DFT results

RbHf₄B₂BiSe₂ [No. 194] | r2SCAN+rVV10 | modulus of rigidity (G) 63 GPa | elastic modulus (E) 155 GPa